DFT results

optB88-vdW on rev-vdW-DF2 geometries gives an ordered monolayer of the amine C8H19N (R-NH2 → RNH2*, R = octyl) on clean MgO(100) surface (molecular coverage 3.79 nm⁻², 1 per periodic cell) (remark: not checked against measurements) a reaction energy per molecule relative to the uncoated surface and gas-phase molecules (negative = favorable) of -1.52 eV. HSE06 predicts that the carbon–silicon complex (C_N–Si_Al) in aluminum nitride (charge +1, spin 1/2, about Cs symmetry, nucleus: Al with 4 N at 1.88 to 1.94 Å, 2.95 Å from the atom with the most spin) (remark: the isotropic part lacks core polarization) has a smallest-magnitude principal value of the ²⁷Al hyperfine tensor of 6.61 MHz, a principal ²⁷Al hyperfine coupling of second-largest magnitude of 6.64 MHz and a principal ²⁷Al hyperfine coupling of largest magnitude of 7.72 MHz. transition-state theory with Eckart tunneling on r²SCAN-D4//ωB97X-D3(BJ) gives the protonolysis reaction Ti(CH3)Cl3 + CH3CH(CH3)OH → Ti(CH3CH(CH3)O)Cl3 + CH4 in the gas phase (remark: the same calculation in ωB97M-V missed its lab check on rates) a log10 k_HPL at 100 °C (k in cm³/molecule/s) of -17.0, a log10 k_HPL at 200 °C (k in cm³/molecule/s) of -16.8, a log10 k_HPL at 300 °C (k in cm³/molecule/s) of -16.7 and a log10 k_HPL at 400 °C (k in cm³/molecule/s) of -16.5. HSE06 on r²SCAN geometries gives an In atom (bonded to 6 O; 3.76 Å from the defect) at interstitial H (charge -1; as a hydroxyl; nearest metals In at 2.4 Å, Ga at 2.5 Å, In at 2.8 Å, In at 2.8 Å and In at 3.2 Å) in a-In–Ga–Zn–O with cation ratio In:Ga:Zn = 2:1:1 (remark: such values missed their lab check, which had only other elements; a learned potential made the glass; it may ionize in a larger cell; metals trap two of the electrons, and in HSE06 such forms are almost never as stable as charge +1; includes a lasting rearrangement of the glass) a ¹¹⁵In NQCC (C_Q) of -212 MHz. r2SCAN predicts that an O atom (bonded to 3 Ga; 2.90 Å from the defect) at interstitial H (charge -1; as a hydroxyl; nearest metals Zn at 2.3 Å, Ga at 2.3 Å, Ga at 2.4 Å, Ga at 2.7 Å and Ga at 3.0 Å) in amorphous ternary oxide containing gallium and zinc in a mole ratio of 5 to 1 (remark: such values missed their lab check; a learned potential made the glass; metals trap two of the electrons; includes a lasting rearrangement of the glass) has a C_Q (e²qQ/h) of ¹⁷O of 5.98 MHz and a η (EFG) of 0.10. r²SCAN ΔSCF on r²SCAN+rVV10 geometries gives an N atom (in C12H33HfN4; bonded to 2 C and Hf; one of 2 alike) of reacted Hf(NEtMe)4 (turned into C12H33HfN4 (with H from the slab, on Ga and O)) on OH-terminated amorphous InGaZnO4 (6.9 OH nm⁻²) (coverage 0.43 × 10¹⁴ cm⁻²) (remark: not checked against measurements; one small patch, and a learned potential made the glass; the surface is metastable, as it has a lower form; other products may be lower) a ΔBE(N 1s) relative to N bonded to 2 C and 1 Hf in Hf(NEtMe)4(g) of -0.70 eV, a N 1s BE shift due to initial-state effects, relative to N coordinated by 2 C and Hf in gas-phase TEMAH of 0.02 eV and a screening contribution to the N 1s binding energy shift with respect to N bound to 2 C and Hf in gaseous TEMAH of -0.72 eV. harmonic transition-state theory on rev-vdW-DF2 predicts that the elementary step SiBrI3* → SiI3* + Br* over the silicon-terminated (021) facet of C49-phase TiSi2 (axis convention a < c < b) (remark: this method missed its lab check on barriers; a lower path, on which other bonds change too, may exist; further bonds break past the saddle) has a log10 of the forward rate constant in s⁻¹ at 200 °C of 8.1, a log10 of the forward rate constant in s⁻¹ at 300 °C of 9.0, a log10 of the forward rate constant in s⁻¹ at 400 °C of 9.5 and a log10 of the reaction probability per gas-surface collision at 300 °C of -3.6. PBEsol gives the band of the skeletal bend at CH bonded to two C and Ru (mixed with the bend of CH bonded to two C and Ru; skeletal bend at Ru bonded to five C and two O; the higher in wavenumber of 2 such; one mode per cell) at the reacting site before the step O-Ru(C5H5)* + H2O → O-Ru(OH)* + CpH (earlier: RuCp2 binds at O-H and loses Cp as CpH) on (101) surface of α-cristobalite SiO2 with 4.9 Q³ silanols/nm² (supercell cross-section 1.6 nm²) (remark: not checked against measurements) an infrared intensity I_⊥ (per cell, field perpendicular to the surface plane) of 2.5 km/mol. r2SCAN predicts that an In atom (neighbours O at 2.08, 2.13, 2.18, 2.19, 2.25 and 2.31 Å; nearest metal Zn at 3.04 Å) in amorphous ternary oxide containing indium and zinc in a mole ratio of 1 to 2 (quenched, defect-free, sample ID 6) (remark: not checked against measurements; a learned potential made the glass) has an In 1s XPS binding energy shift (initial-state approximation) referenced to the mean of all In sites in the defect-free film of -0.32 eV. DD-PBE0 on HSE06 geometries predicts that S on C's site next to interstitial C in 4H-SiC (space group P63mc) (4H polytype, charge +1, spin 1/2, on the hexagonal site of C, about C1 symmetry, nucleus: Si with 4 C at 1.86 to 1.89 Å, 2.25 Å from the atom with the most spin) (remark: the isotropic part lacks core polarization) has a ²⁹Si isotropic hyperfine coupling constant of -28.0 MHz and an anisotropic part b of the silicon-29 hyperfine interaction (where A∥ = a + 2b) of -2.01 MHz. PBEsol (partly with r²SCAN force constants) + T-matrix gives interstitial Cu in zinc-blende BP (space group F-43m) (charge +1) (remark: not checked against measurements) a lowest resonance frequency of phonon scattering from scattering phase shifts, sharp and broad resonances alike of 3.8 THz. r²SCAN on r²SCAN+rVV10 geometries gives the adsorbed product of the step O-Ti(OEt)3* + H2O → O-Ti(OH)(OEt)2* + EtOH (earlier: Ti(OEt)4 monomer binds at O-H and loses OEt as EtOH) on hydroxylated anatase TiO2(001), with 4.7 terminal OH per nm² (coverage 0.78 per nm²) (remark: the real surface's full reconstruction is left out; the product may have lower forms) a change in the vacuum energy level from the adsorbate-free to the adsorbate-covered surface of -0.42 eV. r2SCAN predicts that H migration by the interstitial mechanism in NbSi2 (space group P6222) (at the highest saddle for diffusion along [001], H next to 2 Si and 1 Nb) (remark: rough, from a coarse k-mesh) has a defect relaxation volume of 3.6 Å³. PBEsol on HSE06 geometries gives interstitial H (charge -1; 2.2 Å into the amorphous Al2O3 from the interface; nearest its centre are H at 0.0 Å, Al at 1.7 Å and Al at 1.9 Å) in a stack of amorphous Al2O3 on amorphous SiO2 (remark: atoms' shifts narrowly missed their lab check; one small model of the interface; includes a wider rearrangement of the stack) an initial-state O 1s core-level shift (CLS) in binding energy due to the defect for a single atom at 3.4 Å from its centre (higher in value of 2 inequivalent sites there) of -0.29 eV. ωB97M-V/C-PCM//B3LYP-D4 gives the breaking of the Sc-O bond by HF(aq) in scandium silicate modeled as the cluster Sc(OH)2(H2O)-OSi(OH)3 (3 additional explicit water molecules, 1 M etchant, alternative to the lowest pathway found, incoming group binds to the metal first) (remark: this method missed its lab check; the metal has fewer neighbors than in many solids, so may react far more easily than its film; the metal may hold too few waters; ωB97M-V's barriers on metals are below measured ones; forms with a further bridge, which can be much lower, were left out) an effective activation Gibbs energy at 25 °C (maximum rise above the lowest preceding minimum, reactants included) of 61.0 kJ/mol. r²SCAN+rVV10 gives the ligand transfer F* + AlCl3 → Cl* + AlFCl2, which hands Cl to a top Hf atom (originally bonded to 6 F) on HfF4 (100) surface (1.52 nm^2 surface supercell) (remark: not checked against measurements) a relative energy of the most stable bound configuration found, referenced to the separated reactants of -2.22 eV and a ΔE (most strongly bound state found → separated products) of 2.22 eV.